Simulation summary

At the rev-vdW-DF2 level, SiH₃SiH₂SiH₂ adsorbed on the F-precovered Si-terminated C54-TiSi₂(111) surface (15.4 F/nm²) (1.36 nm² of surface per periodic cell) (remark: the surface itself rearranges; the layer rearranges into a lower form than its reference; the layer has a lower arrangement that the search missed; may include a further rebuilding of the surface) shows a net charge of the adsorbed species by Bader analysis of 0.28 e, a work function shift upon adsorption of -0.33 eV and a largest harmonic frequency of the adsorbed species of 2182 1/cm. According to ωB97X-D3(BJ), the gas-phase silylation WO2Cl2 + SiH2Cl2 → WO2(SiHCl2)Cl + HCl has an entropy of the singlet transition state relative to the separated reactants at 298 K and 1 bar of -162.5 J/(mol K) and a zero-point energy correction to the activation enthalpy from separated reactants (singlet pathway) of -6.0 kJ mol⁻¹. At the r2SCAN level, one additional N atom incorporated in an amorphous Ta₅₀N₃₂O₁₈ matrix (most stable site in one supercell, with Ta atoms at 2.06, 2.11, 2.14 and 2.20 Å) (remark: a most stable site has a host atom moved to another place, and a lower one may have been missed; a learned potential made the glass) shows a Bader charge on N of -1.62 e, an estimated nitrogen partial volume v_N of 1.2 Å^3 and a maximum host-atom displacement d_max (found for oxygen) of 2.65 Å. According to ωB97M-V/SMD//B3LYP-D4, Ge-Si bond oxidation in an aqueous medium with H₂SO₅ as the oxidizing agent (SiGe represented by a GeH(SiH₃)₂-SiH₃ cluster) (extra explicit H2O: 3, etchant: 1 M and preassociated, oxidation: single-step) (remark: this method missed its lab check) has a complexation free energy at 25 °C (reactant complex minus separated reactants) of 36.4 kJ mol⁻¹ and a G(product complex) − G(separated reactants) at 25 °C of -411.4 kJ mol⁻¹. At the HSE06+D3(BJ) level, an O dangling bond (backed by two Hf) near the interface of amorphous HfO2 on monolayer WS2 (1.5 Å into the amorphous HfO2 from interface 2, total charge 0, reaction: O-H → bare O + H on a nearby anion) (remark: one path at one site in one model; not checked against measurements) shows a forward activation energy of 0.51 eV, an activation energy for the reverse reaction, Ea,r of 0.19 eV and an energy difference between final and initial states, E_f − Ei of 0.32 eV. According to r2SCAN, rocksalt-structured ZnO with substitutional Co at a cation fraction of 16.7% (cell and ions relaxed to zero stress, single Zn₄₀Co₈O₄₈ SQS cell) (remark: not checked against measurements) has a lattice parameter a of 4.264 Å. According to r2SCAN on HSE06 geometries, W on In's site next to a vacancy of In in InGaZnO4 (P2/m) (Ga and Zn ordered in rows, charge +1, spin 1/2, on the In site with 6 O at a mean 2.19 Å and the In site with 6 O at a mean 2.19 Å, about C1 symmetry, nucleus: In with 6 O at 2.07 to 2.47 Å, 4.05 Å from the atom with the most spin) has an e²Qq/h of ¹¹⁵In of -233 MHz and a spin-up minus spin-down electron count in the atom's Voronoi cell of 0.000 electrons. At the HSE06 level, interstitial Cl in amorphous In-Ga oxide (In:Ga = 1:1) (remark: a learned potential made the glass; not checked against measurements; a lower hop is often missed; one hop doesn't show how mobile it is) shows a site-to-site standard deviation of the lowest single-hop migration barrier of Cl in charge state -1 of 0.67 eV. According to PBEsol on r2SCAN+rVV10 geometries, a free-standing (101) film of 6 cation layers cut from tetragonal (P42/nmc) Hf0.5Zr0.5O2 (indexed on a 3.6 × 3.6 × 5.2 Å cell, Hf and Zr in alternate planes, with 2 H2O taken up on each face, doped with 2 N for O and 1 O vacancy per 45 Å² cell, dopants in the outermost cation layer at the face with the higher vacuum level before doping) (remark: not checked against measurements; sensitive to the arrangement of H) has a doping-induced change in the vacuum-level step (face with the higher undoped vacuum level minus face with the lower) of -0.60 eV. According to r2SCAN, the recoil ejection of Si(NH3) from the surface of beta-Si₃N₄(0001) covered with 6.0 NH₂ and 6.0 NH per square nanometre, then with 0.7 HCl per square nanometre added (center-of-mass impulse on Si(NH₃) along the outward normal, with its Si atom 2.70 Å below the highest atom and 3 Si-N bonds to the substrate, cell area 1.50 nm², T = 0 K) (remark: on a coarse k-mesh that may miss the band edges) has a calculated energy gap of the slab prior to the recoil event of 4.24 eV. At the RPBE//rev-vdW-DF2 level, the Al(C₂H₅)₃* → Al(C₂H₅)₂* + C₂H₅* step on a mixed Al/Sc-terminated Al₃Sc(111) slab carrying 6.9 co-adsorbed Br per nm² (1.16 nm² of surface per periodic cell) (remark: it binds differently on the clean surface) shows a ΔETS relative to the clean surface (gas-phase reference for both) of 1.31 eV. At the r2SCAN-D4//ωB97X-D3(BJ) level, gaseous Zr(tBu)(OMe)3 (name: (tert-butyl)trimethoxozirconium) (remark: not checked against measurements) shows a vertical ionization energy of 7.26 eV and an adiabatic ionisation potential (AIP) of 6.53 eV. According to HSE06 ΔSCF on r2SCAN+rVV10 geometries, a surface Ga atom (bonded to 3 N, and to N of the adsorbate; level with the adsorbate-free surface's top heavy atom; Ga-N 1.92 to 1.96 Å, Ga-adsorbate N 1.96 Å) beside intact adsorbed Sn(NMe2)4 on clean GaN(101̄0) surface (coverage 1.01 × 10¹⁴ cm⁻²) (remark: its lab check passed, but had no case like this; its calibration, in a metal, may not carry over) has a Ga 2p3/2 BE (vs. E_vac of the adsorbate-free surface, one-point calibration to experiment) of 1121.97 eV. At the ωB97X-D3(BJ) level, the gas-phase protolysis BF2CH3 + HF → BF3 + CH4 shows a length of the reacting B–C bond in the first reactant of 1.56 Å, a Mayer bond order in reactant 1 of the B–C bond involved in the reaction of 1.19, a first reactant's Hirshfeld charge on boron of 0.34 e, a second reactant's reacting H–F bond length of 0.93 Å and a Mayer bond order of the reacting H-F bond in the second reactant of 0.97. At the r2SCAN level, a defect pair of an interstitial H atom and a C vacancy in zinc blende silicon carbide (3C polytype, charge +3, nearly C3v symmetry) (remark: the H fills the vacancy) shows a minimum H-Si bond distance at the defect site of 1.786 Å and a total spin magnetic moment of 0 μB. At the PBE0-D3(BJ)/SMD//B3LYP-D4 level, oxalic acid cleavage of the Zr-O bond in Zr(OH)₃-OZr(OH)₃, a cluster model of ZrO₂, in aqueous solution (explicit solvation by 3 further H2O, 1 mol dm⁻³ etchant, mechanism in which the metal first coordinates the new ligand) (remark: this method missed its lab check; includes the metal's uptake of water; the metal may hold too few waters; forms with a further bridge, which can be much lower, were left out) shows a complexation free energy at 25 °C (reactant complex minus separated reactants) of -72.6 kJ mol⁻¹, a G_rel of the 1st intermediate (intact bond, new metal-bound group other than H2O, T = 25 °C, referenced to separated reactants) of -97.9 kJ mol⁻¹, a Gibbs free energy of TS2 (Zr–O bond formation) relative to the separated reactants at 25 °C of -88.3 kJ mol⁻¹, a G(INT2) − G(separated reactants) at 25 °C (bond intact, new non-aqua ligand on the metal) of -130.6 kJ mol⁻¹, a Gibbs free energy change from the isolated reactants to transition state 3 (zirconium–oxygen bond scission) at 25 °C of -86.6 kJ mol⁻¹ and a G(product complex) − G(separated reactants) at 25 °C of -123.7 kJ mol⁻¹.